We ran r²SCAN on Y8Ge5Sb in I-4 (remark: the magnetic order is undecided) and found that its magnetic moment is 0.05 μB per atom.
When ZrVAs in I4/mmm, no. 139 is calculated with r²SCAN, the magnetic moment is 0.00 μB per atom.
When LaAsP4 in P21/m is calculated with r2SCAN+rVV10, the magnetic moment is 0.00 μB per atom.
When Fe<sub>2</sub>Co<sub>2</sub>Al<sub>7</sub> in I4/mmm, no. 139 is calculated with r²SCAN (remark: the magnetic order is undecided), the magnetic moment is 0.00 μB per atom.
We ran r²SCAN on Nd(HCO<sub>2</sub>)(SO<sub>4</sub>)·H<sub>2</sub>O in P4<sub>1</sub>, no. 76 (remark: 4f moments left out) and found that its magnetic moment is 0.00 μB per atom.
We ran r²SCAN on ScCdIn2 in P4/mmm and found that its magnetic moment is 0.00 μB per atom.
When SrMoO<sub>4</sub> (strontium molybdate(VI)) in C2/m, no. 12 is calculated with HSE, the magnetic moment is 0.00 μB per atom.
When Na<sub>2</sub>CN<sub>2</sub> (sodium carbodiimide) in C2/m, no. 12 is calculated with r²SCAN, the magnetic moment is 0.00 μB per atom.
We ran r²SCAN on GaAlO3 in R32 and found that its magnetic moment is 0.00 μB per atom.
We ran r²SCAN on Ba(BF<sub>4</sub>)F in P2<sub>1</sub>/m, no. 11 and found that its magnetic moment is 0.00 μB per atom.
We ran r2SCAN+rVV10 on Li2BaSiS4 in I-42m and found that its magnetic moment is 0.00 μB per atom.
When MgZnTe2 in Pmn21 is calculated with r2SCAN+rVV10, the magnetic moment is 0.00 μB per atom.
When BaLa3Te4 in Cmmm is calculated with r2SCAN+rVV10, the magnetic moment is 0.00 μB per atom.
We ran r²SCAN on Ca<sub>3</sub>Nb<sub>2</sub>O<sub>8</sub> in R-3m, no. 166 and found that its magnetic moment is 0.00 μB per atom.
When Al<sub>2</sub>Sn<sub>2</sub>S<sub>5</sub> in Pna2<sub>1</sub>, no. 33 is calculated with r²SCAN, the magnetic moment is 0.00 μB per atom.
When Ba<sub>2</sub>VN<sub>3</sub> in Cmce, no. 64 is calculated with r2SCAN+rVV10, the magnetic moment is 0.00 μB per atom.
We ran r²SCAN on Ba2HoTaO6 in I4/m (remark: 4f moments left out) and found that its magnetic moment is 0.00 μB per atom.
We ran r²SCAN on α-strontium metasilicate and found that its magnetic moment is 0.00 μB per atom.
We ran r²SCAN on Na<sub>6</sub>Ba<sub>2</sub>Mg in C2/m, no. 12 and found that its magnetic moment is 0.00 μB per atom.
We ran HSE on La2ZnO4 in Pnma and found that its magnetic moment is 0.00 μB per atom.
We ran r²SCAN on Pt<sub>2</sub>Sc<sub>2</sub>O<sub>7</sub> in Fd-3m, no. 227 and found that its magnetic moment is 0.00 μB per atom.
When KTa<sub>3</sub>S<sub>6</sub> in P-62m, no. 189 is calculated with r²SCAN, the magnetic moment is 0.03 μB per atom.
We ran r²SCAN on Er<sub>2</sub>CuGa in P4/mmm, no. 123 (remark: 4f moments left out) and found that its magnetic moment is 0.00 μB per atom.
We ran HSE on Sm<sub>3</sub>CdN in Pm-3m, no. 221 (remark: 4f moments left out) and found that its magnetic moment is 0.00 μB per atom.
When ordered Zr<sub>0.75</sub>Ti<sub>0.25</sub>N in Pm-3m, no. 221 is calculated with r²SCAN (remark: the magnetic order is undecided), the magnetic moment is 0.00 μB per atom.
We ran r2SCAN+rVV10 on ordered SnSe<sub>0.25</sub>S<sub>0.75</sub> in P-1, no. 2 and found that its magnetic moment is 0.00 μB per atom.
We ran r²SCAN on Mo<sub>6</sub>Fe<sub>11</sub>C<sub>5</sub> in C2/m, no. 12 and found that its magnetic moment is 1.29 μB per atom.
We ran HSE on LiNi<sub>3</sub>O<sub>4</sub> in C2/m, no. 12 (remark: the magnetic order is undecided) and found that its magnetic moment is 0.00 μB per atom.
We ran r²SCAN on YCoGa<sub>3</sub>Ge in Cmcm, no. 63 and found that its magnetic moment is 0.00 μB per atom.
We ran r²SCAN on TcIr<sub>3</sub> in P6<sub>3</sub>/mmc, no. 194 and found that its magnetic moment is 0.00 μB per atom.
We ran r2SCANh on Y<sub>2</sub>ZnO<sub>4</sub> in Fd-3m, no. 227 and found that its magnetic moment is 0.00 μB per atom.
We ran r²SCAN on Gd<sub>2</sub>ZrO<sub>5</sub> in C2/c, no. 15 and found that its magnetic moment is 0.00 μB per atom.